Calculated properties

## Sr3Zn2Al4 [P-6m2, #187]
r2SCAN results
λ at the reflectance dip: 490 nm
reflectance at the dip minimum: 41 %

## Pt2VGa [P4/mmm, #123]
r2SCAN results
λ at the reflectance dip: 630 nm
reflectance at the dip minimum: 51 %

## LuCu6O8I [Fm-3m, #225]
r2SCAN results
λ at the reflectance dip: 570 nm
reflectance at the dip minimum: 23 %

## Ni2PtAl3 [P-3m1, #164]
r2SCAN results
λ at the reflectance dip: 610 nm
reflectance at the dip minimum: 33 %

## Ti3CoNi2 [P4/mmm, #123]
r2SCAN results
λ at the reflectance dip: 640 nm
reflectance at the dip minimum: 39 %

## Sc2PdCuIn4 [Amm2, #38]
r2SCAN results
λ at the reflectance dip: 460 nm
reflectance at the dip minimum: 48 %

## Ca2Ir2P [C2/c, #15]
r2SCAN results
λ at the reflectance dip: 520 nm
reflectance at the dip minimum: 39 %

## Ta2Rh9Cu [P4/mmm, #123]
r2SCAN results
λ at the reflectance dip: 520 nm
reflectance at the dip minimum: 59 %

## MgTaFe4 [F-43m]
r2SCAN results
λ at the reflectance dip: 420 nm
reflectance at the dip minimum: 50 %

## Sc5Ir4Pt [P4/mmm, #123]
r2SCAN results
λ at the reflectance dip: 410 nm
reflectance at the dip minimum: 29 %

## TlAmS2 [R-3m, #166]
r²SCAN+rVV10 results
λ at the reflectance dip: 400 nm
reflectance at the dip minimum: 22 %

## Sr2Pt2Cu [Immm]
r2SCAN results
λ at the reflectance dip: 430 nm
reflectance at the dip minimum: 39 %

## BaSrAs3 [Cmmm, #65]
r²SCAN+rVV10 results
λ at the reflectance dip: 600 nm
reflectance at the dip minimum: 22 %

## Sc5Pd2Pt5 [C2/m]
r2SCAN results
λ at the reflectance dip: 410 nm
reflectance at the dip minimum: 34 %

## Ca3RhIn3Ge2 [P-62m, #189]
r2SCAN results
λ at the reflectance dip: 420 nm
reflectance at the dip minimum: 44 %

## Rh10BP4 [R-3m, #166]
r2SCAN results
λ at the reflectance dip: 570 nm
reflectance at the dip minimum: 48 %

## V3Mn2Al3 [Immm, #71]
r2SCAN results
λ at the reflectance dip: 420 nm
reflectance at the dip minimum: 49 %

## Zn7Ga [I4/mmm, #139]
r2SCAN results
λ at the reflectance dip: 480 nm
reflectance at the dip minimum: 75 %

## AgCuSn2S4 [Fmm2, #42]
r2SCAN results
λ at the reflectance dip: 430 nm
reflectance at the dip minimum: 23 %

## MnRhSi [P-62m, #189]
r2SCAN results
λ at the reflectance dip: 560 nm
reflectance at the dip minimum: 45 %

## SrNiGe3 [I4mm, #107]
r2SCAN results
λ at the reflectance dip: 670 nm
reflectance at the dip minimum: 51 %

## Mn6Ga2N [P4/mmm, #123]
r2SCAN results
λ at the reflectance dip: 480 nm
reflectance at the dip minimum: 40 %

## ScRhCuSn [F-43m, #216]
r2SCAN results
λ at the reflectance dip: 400 nm
reflectance at the dip minimum: 36 %

## Ti3Ir2Zn [P4/mmm]
r2SCAN results
λ at the reflectance dip: 440 nm
reflectance at the dip minimum: 43 %